DFT results

With r2SCAN, we obtain for berthierite (FeSb2S4) ((001)-plane biaxial strain: +2.4%) a longest Fe–X distance (X = first-shell neighbor) of 2.421 Å and a perpendicular strain ε⊥ along the (001) normal of -2.122 %.

Calculations on orthorhombic CoFeB (space group Amm2) (uniaxial strain ε = +1.5% along [100]) with PBE yield a longest Fe–X distance (X = first-shell neighbor) of 2.705 Å and an average transverse strain of -0.470 %.

With PBEsol, we obtain for orthorhombic TaFeO4 (space group F222) (uniaxial strain ε = +0.8% along [100]) a longest Fe–X distance (X = first-shell neighbor) of 2.109 Å and an average transverse strain of -0.294 %.

Calculations on monoclinic FeVP2S6 (space group C2) (pressurized to 4 GPa) with rVV10 yield a longest Fe–X distance (X = first-shell neighbor) of 2.638 Å and a dilatation ΔV/V of -8.301 %.

With PBE, we obtain for Fe3PtPdNi (space group Amm2) (-1.6% uniaxial strain along [100]) a longest Fe–X distance (X = first-shell neighbor) of 2.827 Å and an average transverse strain of 0.413 %.

With PBE, we obtain for FeCo2Ni (space group Cmmm) (-1% biaxial strain in the (001) plane) a longest Fe–X distance (X = first-shell neighbor) of 2.510 Å and a perpendicular strain ε⊥ along the (001) normal of 0.878 %.

With PBEsol, we obtain for orthorhombic Ni2Fe3 (space group Fmmm) ((001)-plane biaxial strain: +0.5%) a longest Fe–X distance (X = first-shell neighbor) of 3.059 Å and a perpendicular strain ε⊥ along the (001) normal of -0.448 %.

Calculations on marcasite-type FeSe2 (space group Pnnm) (+2.4% uniaxial strain along [010]) with PBE (remark: doubtful) yield a longest Fe–X distance (X = first-shell neighbor) of 2.408 Å and an average transverse strain of -0.301 %.

Calculations on monoclinic Fe3Mn (space group C2/m) (uniaxial strain ε = +1.5% along [100]) with LDA yield a longest Fe–X distance (X = first-shell neighbor) of 2.433 Å and an average transverse strain of -0.312 %.

With PBE, we obtain for Fe3Co2Ni (space group Cmmm) (+1% biaxial strain in the (001) plane) a longest Fe–X distance (X = first-shell neighbor) of 2.964 Å and a perpendicular strain ε⊥ along the (001) normal of -1.774 %.

Calculations on orthorhombic PdFeB2 (space group Amm2) with PBE yield a longest Fe–X distance (X = first-shell neighbor) of 2.229 Å.

With PBEsol, we obtain for orthorhombic Ni4Co2FeMn (space group Pmm2) (uniaxial strain ε = +3.6% along [001]) a longest Fe–X distance (X = first-shell neighbor) of 2.494 Å and an average transverse strain of -1.185 %.